HSE06 run on WTiPbO6 (space group P-31c, trigonal) finished: calculated energy band gap = 2.84 eV
r²SCAN run on Ru2YGe2B (space group P4/mmm, tetragonal), Mössbauer hyperfine parameters of 99Ru finished: isomer shift (IS) at the Ru site relative to Ru metal = -0.44 mm/s, e²qQ for Ru = 0.31 mm/s, Vzz(Ru) = 4.03 ×10²¹ V/m², ruthenium electric field gradient (EFG) asymmetry parameter = 0.70